Computed values

formula & case & functional & remark & intensity-weighted average harmonic wavenumber [cm-1] \\
\hline
α-cristobalite SiO2(101) with 4.9 single silanols per nm² & band of the antisymmetric deformation of CH3 bonded to C (2 modes per cell) at the reacting site before the step O-Ru(EtCp)* + N2H4 → O-Ru(NHNH2)* + EtCpH (earlier: Ru(EtCp)(dmpd) binds at O-H and loses dmpd as Hdmpd; dmpd = 2,4-dimethylpentadienyl), 1.6 nm² cell & rev-vdW-DF2 & such values missed their lab check in r2SCAN+rVV10 & 1454 \\